Calculated properties

r²SCAN gives a neutral Ga-on-Al antisite in Ga2AlSb3 in Cm (30-atom cell) a mean outward NN displacement Δr around the defect of -0.012 Å and a largest displacement of a host atom of 0.013 Å.
GGA-PBEsol predicts that a neutral sulfur vacancy defect (site 1 of 3) in Zn6S3SeTe2 in Pmm2 (24-atom cell) has a mean outward NN displacement Δr around the defect of 0.027 Å and a largest displacement of a host atom of 0.766 Å.
GGA-PBEsol predicts that a neutral Cu-on-Te antisite in CuAlTe2 in P-3m1 (36-atom cell) has a mean outward NN displacement Δr around the defect of -0.524 Å and a largest displacement of a host atom of 1.194 Å.
r²SCAN gives a neutral nitrogen vacancy defect (next to 6 Zr) in Hf2Zr2CN3 in R-3m (32-atom cell) a mean outward NN displacement Δr around the defect of 0.051 Å and a largest displacement of a host atom of 0.052 Å.